{"compound": "diamond (C)", "system": "pair made of a substitutional magnesium dopant and a substitutional oxygen dopant, charge +2, spin 1, about C3v symmetry, nucleus: C with 4 C at 1.53 to 1.55 Å, 2.33 Å from the atom with the most spin, mean of 6 alike", "method": "r²SCAN on HSE06 geometries", "remark": "in a test radical the isotropic part was over 25% off the all-electron value", "¹³C Fermi contact term a [MHz]": 11.9, "anisotropic ¹³C HFC A_aniso (A∥ = A_iso + 2A_aniso) [MHz]": 2.66}
{"compound": "4H-SiC", "space_group": "P63mc", "system": "As on Si's site next to Si on C's site, 4H polytype, charge 0, spin 1/2, on the hexagonal site of C and the quasi-cubic site of Si, about Cs symmetry, nucleus: C with 4 Si at 1.88 to 1.89 Å, 5.25 Å from the atom with the most spin", "method": "DD-PBE0 on HSE06 geometries", "remark": "this charge is never the stable one", "¹³C Fermi contact term a [MHz]": 11.7, "anisotropic ¹³C HFC A_aniso (A∥ = A_iso + 2A_aniso) [MHz]": 0.18, "net spin within the atom's Voronoi cell [electrons]": 0.003}